According to r2SCAN, Ba$_2$NiZn$_3$Ge$_4$ [P$\bar{4}$m2] has a dip position in the reflection spectrum of 630 nm and a reflectance R(λ$_{dip}$) of 48 %. According to r2SCAN, ScAuAs$_2$ [P4/nmm] has a dip position in the reflection spectrum of 500 nm and a reflectance R(λ$_{dip}$) of 50 %.